Simulation summary

crystal  space group  method  shear modulus [GPa]  E [GPa]
YPd5Al2  I4/mmm  r²SCAN  63.8  167
EuPtAl2  Cmcm  r²SCAN  40  100
BaHg2Bi2  P-3m1  r²SCAN  10  27
Ta3NbCoOs3  R-3m  r²SCAN  63  177
AgCdVO4  I-4  r²SCAN  8  22
NbVF6  Fm-3m  PBE  29  79
TaCrGe  P-62m  r²SCAN  93  233
NbMnGe  P-62m  r²SCAN  90  226